Computed values

- the reaction H2* → 2 H* on Ru(0001) precovered with 13.8 H per nm², 1.02 nm² cell: RPBE//rev-vdW-DF2 activation barrier from the adsorbed reactant 0.01 eV, reverse activation barrier from the separately adsorbed products 0.74 eV, energy of the transition state relative to the gas-phase reactant 0.04 eV, energy of the transition state less that on the clean surface, both relative to the gas 0.29 eV